Calculations on the (10-14) CuCrSe₂ surface (No. 160) (terminated by a half layer of Cu, with Se beneath and, on the other side, terminated by a half layer of Cu, with CrSe beneath) with r²SCAN yield an average surface energy of the two slab faces of 0.60 J/m² and a mean tensile surface stress averaged over in-plane directions of 0.5 N/m. With r²SCAN, we obtain for the (101) CoPt₄ surface (No. 139) (Co-terminated, with Pt beneath and, on the other side, Pt-terminated, with Pt and Pt beneath) an average surface energy of the two slab faces of 2.00 J/m² and a mean tensile surface stress averaged over in-plane directions of 2.1 N/m. Calculations on the (10-11) AgAl₃(BO₃)₄ surface (No. 155) (O-terminated, with O and Al beneath and, on the other side, O-terminated, with O and B beneath) with r²SCAN yield an average surface energy of the two slab faces of 0.69 J/m² and a mean tensile surface stress averaged over in-plane directions of 2.6 N/m. Calculations on the (101) NdRh₃Si₂ surface (No. 74) (Rh-terminated, with 2 Si beneath and, on the other side, terminated by 2 Si, with NdRh₂ beneath) with r²SCAN yield an average surface energy of the two slab faces of 1.82 J/m² and a mean tensile surface stress averaged over in-plane directions of 1.8 N/m. Calculations on the (10-10) InTaSe₂ surface (No. 187) (terminated by a half layer of InSe₂, with Ta beneath) with r²SCAN yield an average surface energy of the two slab faces of 0.70 J/m² and a mean tensile surface stress averaged over in-plane directions of 0.3 N/m. With r²SCAN, we obtain for the (11-20) Zr₆FeTe₂ surface (No. 189) (terminated by 2 Zr, with FeTe₂ beneath and, on the other side, Zr-terminated, with 2 Zr beneath) an average surface energy of the two slab faces of 1.30 J/m² and a mean tensile surface stress averaged over in-plane directions of 0.6 N/m. Calculations on the (111) surface of Cu2ZrIn (Fm-3m) (ending in Cu over Zr and, on the other side, ending in In over Cu) with r²SCAN yield an average surface energy of the two slab faces of 1.71 J/m² and a mean tensile surface stress averaged over in-plane directions of 2.2 N/m. Calculations on the (110) NiIrO₄ surface (No. 65) (Ni-terminated, with O beneath and, on the other side, O-terminated, with O and Ir beneath) with r²SCAN yield an average surface energy of the two slab faces of 1.84 J/m² and a mean tensile surface stress averaged over in-plane directions of -1.2 N/m. With r²SCAN, we obtain for the (0001) Ca₂LaAg₂Al₇ surface (No. 166) (Al-terminated, with Ca beneath and, on the other side, Ca-terminated, with 3 Al beneath) an average surface energy of the two slab faces of 1.07 J/m² and a mean tensile surface stress averaged over in-plane directions of 1.3 N/m. Calculations on the (0001) surface of rhombohedral Cr2Se3 (R-3) (ending in Cr over 3 Se and, on the other side, ending in 3 Se over Cr) with r²SCAN yield an average surface energy of the two slab faces of 0.72 J/m² and a mean tensile surface stress averaged over in-plane directions of 0.3 N/m. Calculations on the (01-120) CdGa₄As₄S surface (No. 160) (S-terminated, with CdGa₄As₄ beneath and, on the other side, CdGa₄As₄-terminated, with S beneath) with r²SCAN yield an average surface energy of the two slab faces of 0.67 J/m² and a mean tensile surface stress averaged over in-plane directions of 0.4 N/m. Calculations on the (11-1) Ca₅(BO₃)₃F surface (No. 8) (Ca-terminated, with O beneath and, on the other side, Ca₂OF-terminated, with O beneath) with r²SCAN yield an average surface energy of the two slab faces of 0.90 J/m², a lowest empty surface level below the bottom of the conduction band of 1.00 eV and a mean tensile surface stress averaged over in-plane directions of -0.1 N/m. Calculations on the (001) LaIr₂GaSi surface (No. 129) (Si-terminated, with 2 Ir beneath and, on the other side, La-terminated, with Ir beneath) with r²SCAN yield an average surface energy of the two slab faces of 1.55 J/m² and a mean tensile surface stress averaged over in-plane directions of 1.6 N/m. With r²SCAN, we obtain for the (100) cubic perovskite ScRh₃B surface (ScRh-terminated, with Rh₂B beneath and, on the other side, Rh₂B-terminated, with ScRh beneath) an average surface energy of the two slab faces of 2.23 J/m² and a mean tensile surface stress averaged over in-plane directions of 1.6 N/m. With r²SCAN, we obtain for the (001) Ru₇IrO₁₆ surface (No. 71) (Ru₂O₄-terminated, with Ru₂O₄ and Ru₂O₄ beneath and, on the other side, RuIrO₄-terminated, with Ru₂O₄ beneath) an average surface energy of the two slab faces of 2.19 J/m² and a mean tensile surface stress averaged over in-plane directions of -0.8 N/m. With r²SCAN, we obtain for the (100) surface of NbRh3 (Pm-3m) (ending in 2 Rh over NbRh and, on the other side, ending in NbRh over 2 Rh) an average surface energy of the two slab faces of 2.81 J/m² and a mean tensile surface stress averaged over in-plane directions of 2.2 N/m.